Computed values

| formula | case | functional | remark | result |
|---|---|---|---|---|
| a free-standing (100) film of 2 cation layers cut from antipolar orthorhombic (Pbca) ZrO2 | indexed on a 10.1 × 5.3 × 5.1 Å cell, bare | r²SCAN+rVV10 | not checked against measurements | average bond distance in metal layer 1 counting inward from the surface (mean of top and bottom) 2.076 Å |
| isolated slab with 12 metal-atom layers built from bulk P21/c HfO2 in the (110) orientation | clean surface | r²SCAN+rVV10 | not checked against measurements | average bond distance in metal layer 1 counting inward from the surface (mean of top and bottom) 2.063 Å; average bond distance in metal layer 2 counting inward from the surface (mean of top and bottom) 2.122 Å; average bond distance in metal layer 3 counting inward from the surface (mean of top and bottom) 2.117 Å; average bond distance in metal layer 4 counting inward from the surface (mean of top and bottom) 2.124 Å; average bond distance in metal layer 5 counting inward from the surface (mean of top and bottom) 2.124 Å; average bond distance in metal layer 6 counting inward from the surface (mean of top and bottom) 2.125 Å |